Crystal; System; Method; Remark; Standard deviation over samples of the formation energy at the most stable site (charge +2) [eV]
an O vacancy in amorphous In-Ga-Zn oxide (In:Ga:Zn = 2:1:2); Fermi level at the conduction band minimum, against ½O2; HSE06 (relaxed in HSE06); "a learned potential made the glass; not checked against measurements"; 0.20